We ran DFT (r2SCAN) on Ca6Hg2Mg in I4/mcm and found that its density is 3.66 g/cm³, its energy above competing phases is 34 meV/atom, its cohesive energy is 1.97 eV/atom and its states at Fermi level is 0.80 per eV per atom.
When BEuRh in P4/nmm is calculated with DFT (r2SCAN), the density is 7.47 g/cm³, the energy above competing phases is 55 meV/atom, the cohesive energy is 5.15 eV/atom and the states at Fermi level is 0.68 per eV per atom.
When AlSbSrTe4 in P21/c is calculated with DFT (r2SCAN), the magnetic moment is 0.00 μB/atom.
When BaNa4P2 in R-3m is calculated with hybrid DFT (HSE06), the theoretical band gap is 1.60 eV.
We ran DFT (r2SCAN) on BaGdNbO6Sr in F-43m and found that its volume is 15.2 Å³/atom.
We ran DFT (r2SCAN) on Fe5Sn3 in Cmcm and found that its formation energy is 0.11 eV/atom.
When AsBa2NaTe in P4/nmm is calculated with r2SCAN+rVV10, the theoretical band gap is 0.15 eV.
When B3C3Eu in Pm-3n is calculated with DFT-PBE, the theoretical band gap is 0.00 eV.